DFT results

Formula, Space group, Functional, Result, experiment
Co4GaGe5, P-3m1, DFT-r2SCAN, density 8.24 g/cm³; cohesive energy 4.13 eV/atom; states at Fermi level 0.214 per eV per atom, -
Bi2WO6, C2/m, DFT-r2SCAN, density 9.30 g/cm³; energy above competing phases 20 meV/atom; cohesive energy 5.09 eV/atom, Bi2WO6 (Pca21): density 9.5 g/cm³
BaIrSi, P213, DFT-r2SCAN, density 8.11 g/cm³; energy above competing phases 90 meV/atom; cohesive energy 5.36 eV/atom; states at Fermi level 0.70 per eV per atom, -
Mg7Br12, R-3, r2SCAN+rVV10, density 3.76 g/cm³; cohesive energy 3.08 eV/atom, -
Si15C16P, Pm, r2SCANh, density 3.27 g/cm³; energy above competing phases 74 meV/atom, -
NaCaSnON, P63mc, r2SCAN+rVV10, density 4.37 g/cm³; cohesive energy 4.28 eV/atom, -
U2V2O9(SeO4)2, P-1, r2SCAN+rVV10, density 4.72 g/cm³; energy above competing phases 43 meV/atom; cohesive energy 5.38 eV/atom, -
Tm2O2Te, I4/mmm, DFT-r2SCAN, density 9.09 g/cm³; energy above competing phases -92 meV/atom, -